DFT results

Formula; System; Method; Remark; Result
NH₃ on amorphous SiO₂ with 4.1 Si-CH₃ groups/nm²; molecular adsorption, coverage 0.69 nm⁻²; r2SCAN+rVV10; one small patch, and a learned potential made the glass; "shortest H-bond distance r(H···O), adsorbate N-H donor 2.17 Å; largest change in N–H bond distance upon adsorption 0.002 Å"
EtCOOH adsorbed on β-Si3N4(0001) with 6.0 F and 6.0 NH per nm²; coverage 0.67 per nm², intact; r2SCAN+rVV10; -; "shortest H-bond distance r(H···F), adsorbate O-H donor 1.86 Å; largest change in C–O bond distance upon adsorption -0.019 Å"
HF on am-Al₂O₃ with a surface OH concentration of 7.2×10¹⁴ cm⁻²; molecular adsorption, coverage 0.90 nm⁻²; r2SCAN+rVV10; "one small patch, and a learned potential made the glass; the surface is metastable, as it has a lower form; at best metastable, as a reacted form is lower in r2SCAN+rVV10"; "shortest H-bond distance r(H···O), adsorbate F-H donor 1.33 Å; largest change in F–H bond distance upon adsorption 0.129 Å"